Si, B_Si-C_i pair, charge 0, spin 1/2, about C2v symmetry, nucleus: Si with 4 Si at 2.35 to 2.36 Å, 5.41 Å from the atom with the most spin, mean of 4 alike; PBEsol on HSE06 geometries (remark: the isotropic part lacks core polarization); ²⁹Si isotropic hyperfine coupling constant: -14.0 MHz; silicon-29 dipolar hyperfine coupling constant (A∥ − A_iso)/2: -0.94 MHz
4H-SiC [P63mc], Co_Si, 4H polytype, charge -1, spin 2, on the hexagonal site of Si, about Cs symmetry, nucleus: Si with 4 C at 1.85 to 1.90 Å, 3.07 Å from the atom with the most spin, mean of 3 alike; DD-PBE0 on HSE06 geometries (remark: the ground state is unsure; the isotropic part lacks core polarization); ²⁹Si isotropic hyperfine coupling constant: -5.42 MHz; silicon-29 dipolar hyperfine coupling constant (A∥ − A_iso)/2: -0.77 MHz